Computed values

ordered In$_{0.8}$Ga$_{0.2}$Sb (space group R3m, No. 160), under uniaxial strain of +1% in the [11-20] direction, other dimensions fixed
functional: PBE
strain energy per atom: 0.701 meV/atom
uniaxial stress σ (positive in tension): 0.659 GPa

Zr$_{2}$HfS$_{6}$, 2D sheet, uniaxial strain of +0.75% in the sheet plane, transverse to the shortest primitive vector
functional: LDA
electron affinity: 5.52 eV

PbAg$_{2}$GeS$_{4}$ (space group Ama2, No. 40)
functional: MACE-MPA-0 (machine-learned potential)
heat of formation: -0.32 eV per atom
experimental value: PbAg2GeS4 (phase not stated): formation enthalpy = -303.6 kJ/mol, or -0.3933 eV/atom (298 K, saturated solid solution based on the compound, extrapolated from 240-290 C, EMF)

ordered In$_{0.5}$Sc$_{0.5}$N (space group P-4m2, No. 115), in the GaScN$_{2}$ lattice
functional: PBEsol
total (electronic + ionic) dielectric constant: 10.7

Nb2VN3 (space group P-6m2)
functional: PBE
lattice parameter along the a axis: 2.901 Å
c-axis length: 8.413 Å
density ρ: 7.549 g/cm3
mean distance to the closest neighbouring atom: 2.169 Å

SnIn (space group P6$_{3}$/mmc, No. 194)
functional: WC
remark: doubtful: it includes the strain energy of another functional's geometry
relative total energy (Cmme phase taken as zero): 80.97 meV/atom

Ti$_{3}$VSi$_{8}$ (space group Amm2, No. 38)
functional: PET-MAD-S 1.6 (machine-learned potential)
incompressibility: 135 GPa

ordered Al$_{0.25}$In$_{0.75}$As (space group P-43m, No. 215)
functional: r2SCANh
calculated band gap: 0.97 eV

Fe$_{4}$B$_{3}$ (space group C2/c, No. 15)
functional: PBE
remark: doubtful: it includes the strain energy of another functional's geometry
heat of formation: -0.29 eV per atom

moissanite-6H (silicon carbide), biaxially strained by +1.6% in the (0001) plane, cell otherwise fixed
functional: HSE06
calculated minimum vertical band gap: 4.155 eV
experimental value: unstrained SiC (3C, F-43m): smallest direct gap = 5.8 eV (X5v-X1c critical point transition, assigned with band calculation, reflectivity)

In2Al3P2As3 (space group Cm), +2.4% uniaxial strain along [001]
functional: GLLB-SC
calculated band gap: 1.87 eV

indium(I) iodide, 2D sheet, both in-plane lattice constants changed by +0.8%
functional: HSEsol
calculated minimum vertical band gap: 2.547 eV

LiZrAu2 (space group Fm-3m), at 2 GPa
functional: LAK
N(E) within ~0.2 eV of E$_{F}$: 0.681 states/eV per atom
mean magnitude of the group velocity on the Fermi surface: 5.096 10⁵ m/s

PdPtGeSi (space group Pm), -3.6% uniaxial strain along [001]
functional: PBEsol
calculated band gap: 0.00 eV

ordered Hf$_{0.25}$Zr$_{0.5}$Ti$_{0.25}$O$_{2}$ (space group C222, No. 21), under uniaxial strain of -3% in the [100] direction, other dimensions fixed
functional: r²SCAN
remark: doubtful
directional harmonic mean hole mass ⟨1/m$_{h}$*⟩⁻¹: 3.036 mₑ

GaAuSe$_{2}$ (space group P3m1, No. 156)
functional: r²SCAN
remark: doubtful
mean magnitude of the group velocity on the Fermi surface: 3.457 10⁵ m/s

alpha-cristobalite-like carbon dioxide (space group P4$_{1}$2$_{1}$2, No. 92), +1.5% strain applied along the [001] axis
functional: HSE06@PBE
calculated band gap: 8.98 eV

Sn$_{3}$Ag$_{7}$Au$_{2}$ (space group Amm2, No. 38), under +2.4% shear between [010] and [100]
functional: PBEsol
calculated band gap: 0.00 eV

CaCd2 (space group P63/mmc)
functional: PET-OMat-S (machine-learned potential)
incompressibility: 37 GPa

Hf2ZrS6 (space group C2/m), -0.5% biaxial strain in the (001) plane
functional: PBE+D3(BJ)
lattice parameter along the a axis: 18.66 Å
b: 3.593 Å
c-axis length: 5.752 Å
density ρ: 5.515 g/cm3
mean distance to the closest neighbouring atom: 2.534 Å
shortest Hf nearest-neighbour distance: 2.531 Å

InHg (space group P-6m2, No. 187)
functional: PBE
density ρ: 9.645 g/cm3
mean distance to the closest neighbouring atom: 3.211 Å
lattice parameter along the a axis: 3.568 Å
c-axis length: 4.925 Å
mean bond length between the Hg site and its 12 nearest neighbours: 3.389 Å

ordered Cd$_{0.5}$Zn$_{0.5}$Se$_{0.5}$Te$_{0.5}$ (space group P3m1, No. 156), biaxially strained by +3% in the (10-10) plane, cell otherwise fixed
functional: PBE
strain energy per atom: 15.40 meV/atom
half-trace of the in-plane stress tensor (compression negative): 2.713 GPa

Mg2CdZnO4 (space group P3m1), P3m1 order with 10% unlike pairs
functional: PBE+D3(BJ)
remark: doubtful: it includes the strain energy of another functional's geometry
heat of formation: -1.97 eV per atom

ordered SnS$_{0.375}$Se$_{0.625}$ (space group C2/m, No. 12)
functional: PET-MAD-S 1.6 (machine-learned potential)
average volume per atom: 26.4 A^3/atom

SrTiO3 (space group R3m)
functional: PBEsol
calculated minimum vertical band gap: 2.300 eV
experimental value: SrTiO3 (cubic perovskite): smallest direct gap = 3.75 eV (298 K, Gamma-Gamma)

Ta$_{3}$CN$_{2}$ (space group Ima2, No. 46)
functional: PBEsol
average volume per atom: 11.5 A^3/atom

Zn$_{3}$SnO$_{4}$ (space group Cm, No. 8)
functional: PBEsol
heat of formation: -1.30 eV per atom

Hf3Al3C5 (space group P63/mmc), +1% biaxial strain in the (10-10) plane
functional: PBE
average volume per atom: 12.2 A^3/atom

TaZrHfN$_{3}$ (space group P2$_{1}$/m, No. 11)
functional: revPBE
N(E) within ~0.4 eV of E$_{F}$: 0.347 states/eV per atom

ordered Ge$_{0.5}$Si$_{2.5}$N$_{4}$ (space group R-3m, No. 166), +1.6% (0001) biaxial strain
functional: GFN1-xTB (tight binding)
strain energy per atom: 7.702 meV/atom
half-trace of the in-plane stress tensor (compression negative): 8.129 GPa

PdCo (space group R-3m, No. 166), -0.75% (10-10) biaxial strain
functional: PBEsol
average volume per atom: 12.7 A^3/atom

Ti$_{2}$WHfO$_{8}$ (space group Cmmm, No. 65), -1% strain applied along the [100] axis
functional: PET-OMat-S (machine-learned potential)
average volume per atom: 11.5 A^3/atom